{"compound": "thermal RuAl ALD with the precursor Ru₃(CO)₁₂ pulsed before the co-reactant AlH₃(N(CH₃)₃) on aluminum-terminated RuAl(100)", "system": "doses: 10 Pa for 2 s then 100 Pa for 10 s, with 5 s purges", "method": "a mean-field microkinetic model on RPBE//rev-vdW-DF2 (worse than guessing on published processes)", "remark": "this model missed its lab check; growth from the precursor alone may be false; the model has no sink for the precursor's carbon, so any that stays limits growth; some by-products' volatility is assumed; no growth of RuAl, with solid C favoured; that may be false, as this functional puts deposition too far uphill; not yet steady", "net Al growth per cycle (100 °C) [atoms/nm²]": 0.00, "net Ru growth per cycle (100 °C) [atoms/nm²]": 0.00}
{"compound": "thermal-mode ALD of NiAl, step 1 NiCl₂, step 2 AlCl₃, step 3 H₂, on the NiAl(110) growth surface with both Al and Ni in the terminating layer", "system": "doses: 10 Pa for 2 s then 100 Pa for 10 s then 100 Pa for 10 s, with 5 s purges", "method": "a mean-field microkinetic model on r2SCAN+rVV10//rev-vdW-DF2 (worse than guessing on published processes)", "remark": "this model missed its lab check; growth from the precursor alone may be false; no growth of NiAl, with solid NiCl2 favoured; that may be false, as this functional puts deposition too far uphill; not yet steady", "net Al growth per cycle (100 °C) [atoms/nm²]": 0.00, "net Ni growth per cycle (100 °C) [atoms/nm²]": 0.023}
{"compound": "thermal atomic layer deposition of Al₃Ti on the aluminum-terminated (110) surface of Al₃Ti from Ti(CH₃CH(CH₃)O)4 followed by Al(C₂H₅)₃", "system": "doses: 10 Pa for 2 s then 100 Pa for 10 s, with 5 s purges", "method": "a mean-field microkinetic model on rev-vdW-DF2 (worse than guessing on published processes)", "remark": "this model missed its lab check; the model has no sink for the precursor's carbon, so any that stays limits growth; saturation is unsure, as dense layers rebuild the surface; no growth of Al3Ti, with solid TiC favoured; that may be false, as this functional puts deposition too far uphill", "net Al growth per cycle (200 °C) [atoms/nm²]": 0.00, "net Ti growth per cycle (200 °C) [atoms/nm²]": 0.00}
{"compound": "thermal-mode ALD of RhAl, step 1 RhCl₃, step 2 Al(CH₃)₃, step 3 H₂, on the RhAl(110) growth surface with both Al and Rh in the terminating layer", "system": "doses: 10 Pa for 2 s then 100 Pa for 10 s then 100 Pa for 10 s, with 5 s purges", "method": "a mean-field microkinetic model on optB88-vdW//rev-vdW-DF2 (worse than guessing on published processes)", "remark": "this model missed its lab check; growth from the precursor alone may be false; saturation is unsure, as dense layers rebuild the surface; unlimited, CVD-like growth from an endless supply of gas, off the film's composition", "net Al growth per cycle (300 °C) [atoms/nm²]": 23, "net Rh growth per cycle (300 °C) [atoms/nm²]": 93, "net Al growth per cycle (400 °C) [atoms/nm²]": 400, "net Rh growth per cycle (400 °C) [atoms/nm²]": 3200}